DFT results

r2SCAN+rVV10//rev-vdW-DF2 predicts that the reaction Ru(acac)2(CO)2* → Ru(acac)(CO)2* + acac* on Al-terminated RuAl(100) precovered with 2.5 CH3 per nm² (1.61 nm² cell, acac: acetylacetonate) (remark: the same calculation in rev-vdW-DF2 missed its lab check on clean surfaces' barriers; any barrier to entering the layer is left out) has an apparent activation barrier, referenced to the gas-phase reactant of -3.47 eV.
r2SCAN+rVV10//rev-vdW-DF2 predicts that the reaction Pt(CH3)2(CO)2* → Pt(CH3)2(CO)* + CO* on Si-terminated PtSi(011) (axes b < a < c) precovered with 17.7 Pt per nm² (1.58 nm² cell) (remark: the same calculation in rev-vdW-DF2 missed its lab check on clean surfaces' barriers) has an apparent activation barrier, referenced to the gas-phase reactant of -2.67 eV.
optB88-vdW//rev-vdW-DF2 predicts that the surface reaction CH3CH(CH3)OH(ads) → CH3CH(CH2)OH(ads) + H(ads) on Cp-covered Mo(110) (2.3 Cp nm⁻²) (1.75 nm² cell) (remark: the same calculation in rev-vdW-DF2 missed its lab check on clean surfaces' barriers; any barrier to entering the layer is left out) has an apparent activation barrier, referenced to the gas-phase reactant of -0.08 eV.
optB88-vdW//rev-vdW-DF2 gives the reaction Ru(tmm)(CO)3* → Ru(CO)3* + tmm* on Ru(10-15) precovered with 8.9 CO per nm² (1.69 nm² cell, tmm: trimethylenemethane) (remark: the same calculation in rev-vdW-DF2 missed its lab check on clean surfaces' barriers; the saddle has no imaginary mode on a rigid slab) an apparent activation barrier, referenced to the gas-phase reactant of -1.83 eV.
rev-vdW-DF2 gives (CH3)2NNH2* → CH3N(CH2)NH2* + H* on Ir(111) at an hfac precoverage of 1.9 nm⁻² (1.61 nm² cell, hfac: hexafluoroacetylacetonate) (remark: this method missed its lab check on clean surfaces' barriers; any barrier to entering the layer is left out) an apparent activation barrier, referenced to the gas-phase reactant of -1.38 eV.
optB88-vdW//rev-vdW-DF2 predicts that the surface step SiH3CH3* → CH3* + SiH3* on Si-terminated tetragonal WSi2(112) with a preadsorbed Br coverage of 6.4 nm⁻² (1.24 nm² cell) (remark: the same calculation in rev-vdW-DF2 missed its lab check on clean surfaces' barriers; the layer has a lower arrangement that the search missed; the surface itself rearranges; the layer rearranges into a higher form than its reference, and a lower one may exist; only an estimate, as no saddle converged) has an apparent activation barrier, referenced to the gas-phase reactant of 1.97 eV and a TS energy shift, covered minus clean surface, gas-referenced of 1.02 eV.
r2SCAN+rVV10//rev-vdW-DF2 predicts that the reaction CoCp(CO)2* → Co(cyclo[CCHCHCHCH])(CO)2* + H* on Co/Si-terminated CoSi(100) precovered with 6.4 Cl per nm² (1.56 nm² cell) (remark: the same calculation in rev-vdW-DF2 missed its lab check on clean surfaces' barriers; the energy of spin polarization is rev-vdW-DF2's; any barrier to entering the layer is left out; the slab's lower magnetic state isn't used) has an apparent activation barrier, referenced to the gas-phase reactant of -0.80 eV.
rev-vdW-DF2 gives the reaction (CH3)3CNH2* → CH3C(CH2)(CH3)NH2* + H* on Rh(111) precovered with 9.9 F per nm² (1.01 nm² cell) (remark: this method missed its lab check on clean surfaces' barriers; any barrier to entering the layer is left out) an apparent activation barrier, referenced to the gas-phase reactant of -1.81 eV.
r2SCAN+rVV10//rev-vdW-DF2 predicts that the reaction Ni(iPr-amd)2* → Ni(iPr-amd)* + iPr-amd* on Ni/Si-terminated NiSi(111) precovered with 3.9 CH3 per nm² (1.54 nm² cell, iPr-amd: N,N'-diisopropylacetamidinate) (remark: the same calculation in rev-vdW-DF2 missed its lab check on clean surfaces' barriers; the surface itself rearranges; the layer rearranges into a higher form than its reference, and a lower one may exist; a lower path may have been missed; any barrier to entering the layer is left out) has an apparent activation barrier, referenced to the gas-phase reactant of -0.96 eV.
optB88-vdW//rev-vdW-DF2 gives Ni(CO)4_ad → Ni(CO)3_ad + CO_ad on H-precovered NiSi2(111) (Si-term., 5.2 H_ad/nm²) (1.15 nm² cell) (remark: the same calculation in rev-vdW-DF2 missed its lab check on clean surfaces' barriers; any barrier to entering the layer is left out) an apparent activation barrier, referenced to the gas-phase reactant of -0.03 eV.
RPBE//rev-vdW-DF2 predicts that CuI* → Cu* + I* on θ-CuAl2(001) (Al-terminated) with 21.9 Cu/nm² preadsorbed (1.46 nm² cell) (remark: the layer has a lower arrangement that the search missed; the barrier may be far too high, as the path may not begin at the reactant's lowest pose; the surface itself rearranges; counts from the reactant's rearranged layer; the top may be too high, as its layer is in a higher form than the reactant's; the layer is metastable; the top lies below the separated reactants or products) has an apparent activation barrier, referenced to the gas-phase reactant of -1.62 eV and a TS energy shift, covered minus clean surface, gas-referenced of 0.51 eV.
r2SCAN+rVV10//rev-vdW-DF2 predicts that cyclo[C(CH3)(SiI3)CHCHCHCH]* splitting into (MeCp)* and SiI3* on ScSi(010) (Sc/Si termination, axes c < a < b) (remark: the same calculation in rev-vdW-DF2 missed its lab check; it probably has a faster way to split; only an estimate, as no saddle converged; a reactant or product has no intact minimum) has an apparent activation barrier, referenced to the gas-phase reactant of -1.73 eV.
r2SCAN+rVV10//rev-vdW-DF2 predicts that the reaction Ti(N(CH3)2)2Cl2* → Ti(N(CH3)2)2Cl* + Cl* on Si-terminated C54-TiSi2(111) precovered with 7.3 CH3 per nm² (1.36 nm² cell) (remark: the same calculation in rev-vdW-DF2 missed its lab check on clean surfaces' barriers; the layer has a lower arrangement that the search missed; the surface itself rearranges; counts from the reactant's rearranged layer; the top may be too high, as its layer is in a higher form than the reactant's; may include a further rebuilding of the surface) has an apparent activation barrier, referenced to the gas-phase reactant of 1.24 eV.
RPBE//rev-vdW-DF2 gives the reaction SiCl2F2* → SiCl2F* + F* on Co/Si-terminated CoSi2(110) (remark: DFT didn't follow the whole path) an apparent activation barrier, referenced to the gas-phase reactant of 1.48 eV.
r2SCAN+rVV10//rev-vdW-DF2 gives the reaction TaF5* → TaF4* + F* on Si-terminated TaSi2(10-12) precovered with 6.5 I per nm² (1.53 nm² cell) (remark: the same calculation in rev-vdW-DF2 missed its lab check on clean surfaces' barriers; the search may have missed a lower arrangement of the layer) an apparent activation barrier, referenced to the gas-phase reactant of 0.98 eV.
rev-vdW-DF2 predicts that the HF* to F* + H* step over Si-terminated tetragonal MoSi2(112) pre-covered by F at 16.9 per nm² (1.24 nm² cell) (remark: this method missed its lab check on clean surfaces' barriers; the layer has a lower arrangement that the search missed; the barrier may be too high, as the path starts above the reactants' lowest state; the surface itself rearranges; the layer rearranges into a higher form than its reference, and a lower one may exist; may include a further rebuilding of the surface) has an apparent activation barrier, referenced to the gas-phase reactant of 0.88 eV and a TS energy shift, covered minus clean surface, gas-referenced of 0.80 eV.
rev-vdW-DF2 gives the reaction AlCl3* → AlCl2* + Cl* on Al/Ir-terminated IrAl(110) precovered with 9.8 F per nm² (1.02 nm² cell) (remark: this method missed its lab check on clean surfaces' barriers; the layer has a lower arrangement that the search missed; the surface itself rearranges; counts from the reactant's rearranged layer; the search may have missed a lower arrangement of the layer; may include a further rebuilding of the surface; any barrier to entering the layer is left out) an apparent activation barrier, referenced to the gas-phase reactant of -2.23 eV.
r2SCAN+rVV10//rev-vdW-DF2 gives the reaction Si2H6* → SiH3SiH2* + H* on Ru/Si-terminated CsCl-type RuSi(110) precovered with 6.2 CO per nm² (0.97 nm² cell) (remark: the same calculation in rev-vdW-DF2 missed its lab check on clean surfaces' barriers; the saddle has no imaginary mode on a rigid slab; any barrier to entering the layer is left out) an apparent activation barrier, referenced to the gas-phase reactant of -0.62 eV.
optB88-vdW//rev-vdW-DF2 predicts that the reaction Ni(tmeda)Cl2* → Ni(CH3N(CH3)CH2CHN(CH3)CH3)Cl2* + H* on Al/Ni-terminated NiAl(110) precovered with 21.9 Ni per nm² (1.64 nm² cell, tmeda: tetramethylethylenediamine) (remark: the same calculation in rev-vdW-DF2 missed its lab check on clean surfaces' barriers; the barrier may be too low, as DFT didn't follow the whole path) has an apparent activation barrier, referenced to the gas-phase reactant of -1.43 eV and a TS energy shift, covered minus clean surface, gas-referenced of -1.94 eV.
RPBE//rev-vdW-DF2 gives the splitting of surface-bound AlH(CH3)2 into surface-bound Al(CH3)2 and H on the Al/Sc-terminated (111) face of Al3Sc already carrying 4.3 N(CH3)2 adsorbates per square nanometer (1.16 nm² cell) (remark: any barrier to entering the layer is left out) an apparent activation barrier, referenced to the gas-phase reactant of 0.00 eV.
rev-vdW-DF2 predicts that the dissociation of adsorbed SiH3Cl into adsorbed SiH3 and Cl on the O-covered, Si-terminated Mo3Si(110) surface (17.0 O nm⁻²) (1.35 nm² cell) (remark: this method missed its lab check on clean surfaces' barriers; the layer has a lower arrangement that the search missed; the barrier may be too high, as the path starts above the reactants' lowest state; the surface itself rearranges; counts from the reactant's rearranged layer; the top may be too high, as its layer is in a higher form than the reactant's; the search may have missed a lower arrangement of the layer; may include a further rebuilding of the surface) has an apparent activation barrier, referenced to the gas-phase reactant of 2.50 eV.